{"formula": "the gas-phase dissociative electron attachment e⁻ + MoOCl(NH2) → MoOCl⁻ + NH2", "xc": "CCSD(T)//ωB97X-D3(BJ)", "remark": "not checked against measurements; some of this molecule's thresholds have a large triples correction; a ground state's spin is unsure", "thermochemical threshold E_th(0 K) [eV]": 2.17}